Computed values

| Crystal | Symmetry | Theory | Remark | net magnetization [μB per atom] |
|---|---|---|---|---|
| TaBe4C3 | P63/mmc | r²SCAN | - | 0.00 |
| Pb3(PO4)2 | C2/c | r²SCAN | - | 0.00 |
| Re$_{2}$B | P6$_{3}$/mmc, #194 | r²SCAN | - | 0.00 |
| BaRu$_{2}$O$_{5}$F$_{2}$ | C2, #5 | r²SCAN | - | 0.00 |
| TcAlSi | P4/nmm | r²SCAN | - | 0.00 |
| Gd2Pd2In | P4/mbm | r²SCAN | - | 0.00 |
| BaPbHgF$_{6}$ | P-6, #174 | r²SCAN | - | 0.00 |
| KPt$_{3}$Ge$_{2}$ | Cmcm, #63 | r²SCAN | - | 0.00 |
| KSrCuWO$_{6}$ | F-43m, #216 | r²SCAN | - | 0.00 |
| YScSe3 | Fddd | r²SCAN+rVV10 | - | 0.00 |
| NaGe3P3 | Pmc21 | r²SCAN | - | 0.00 |
| Ag$_{3}$FeOF$_{4}$ | Pc, #7 | r²SCAN+U | - | 0.00 |
| Co$_{3}$O$_{5}$ | C2/c, #15 | r²SCAN+U | the magnetic order is undecided | 0.12 |
| Pb$_{3}$Th$_{2}$Cl$_{14}$ | C2, #5 | GGA-PBE | - | 0.00 |
| Na2Ti2As2O | I4/mmm | r²SCAN | - | 0.00 |
| YSc$_{2}$Te$_{2}$Br$_{5}$ | P-1, #2 | r²SCAN+D4 | - | 0.00 |
| LuCuS$_{2}$ | Pnma, #62 | HSE | - | 0.00 |
| Eu4B2O9 | P-1 | r²SCAN | the magnetic order is undecided | 1.60 |
| K$_{2}$AgInBi$_{2}$ | Ibam, #72 | r²SCAN | - | 0.00 |
| Fe$_{3}$Se$_{5}$S | P2/m, #10 | r²SCAN | - | 0.00 |
| Zr$_{3}$Ni$_{3}$Zn$_{3}$H$_{2}$ | P-62m, #189 | r²SCAN | - | 0.00 |
| NbRhSi | Pnma, #62 | GGA-PBEsol | - | 0.00 |
| W2MoTe6 | Cm | r²SCAN+rVV10 | - | 0.00 |
| YAu$_{8}$In | P4/m, #83 | GGA-PBE | - | 0.00 |